Simulation summary

DFT-HSE06 run on ScAlO3 in Pnma finished: high-frequency dielectric constant = 3.29, lowest zone-centre optical mode frequency = 94 cm^-1, ω_max(Γ) with LO–TO splitting = 911 cm^-1
DFT-HSE06 run on rhombohedral magnesium zirconate in R3c finished: high-frequency dielectric constant = 3.81, lowest zone-centre optical mode frequency = 198 cm^-1, ω_max(Γ) with LO–TO splitting = 764 cm^-1
DFT-r2SCAN run on monoclinic TaLuCa2O6 in Pc finished: high-frequency dielectric constant = 3.97, lowest zone-centre optical mode frequency = 67 cm^-1, ω_max(Γ) with LO–TO splitting = 754 cm^-1
DFT-r2SCAN run on monoclinic ordered SrHf0.5Zr0.5O3 in P21/c finished: high-frequency dielectric constant = 4.16, lowest zone-centre optical mode frequency = 91 cm^-1, ω_max(Γ) with LO–TO splitting = 801 cm^-1